Calculated properties

MACE-MPA-0 (machine-learned potential) predicts that Mg3Zn4O7 in R3m (R3m order with 29% unlike pairs) (remark: without LO-TO splitting) has a top optical phonon of 573 cm⁻¹.
SevenNet-l3i5 (machine-learned potential) gives NbMoSe2Te2 in P2/m (remark: without LO-TO splitting) a top optical phonon of 257 cm⁻¹.
MACE-MPA-0 (machine-learned potential) predicts that PbBi2ZrO6 in R32 (remark: without LO-TO splitting) has a top optical phonon of 634 cm⁻¹.
PET-MAD-S 1.6 (machine-learned potential) gives tetragonal GeBiInSe4 in I-4m2, no. 119 (remark: without LO-TO splitting) a top optical phonon of 198 cm⁻¹.
PET-MAD-S 1.6 (machine-learned potential) gives ScTe in Fm-3m (on the lattice of ScSe) (remark: without LO-TO splitting) a top optical phonon of 316 cm⁻¹.
DFT (PBEsol) gives antiperovskite InTi3N (uniaxial [110] strain of +1.5%) (remark: without LO-TO splitting) a top optical phonon of 617 cm⁻¹.
DFT (PBEsol) predicts that trigonal AlGaN2 in P3m1, no. 156 (under biaxial strain of +2% in the (11-20) plane, other dimensions fixed) (remark: without LO-TO splitting) has a top optical phonon of 662 cm⁻¹.
DFT (PBE) gives GeSnO4 in P-4m2 (on the lattice of HfSnO4) (remark: without LO-TO splitting) a top optical phonon of 662 cm⁻¹.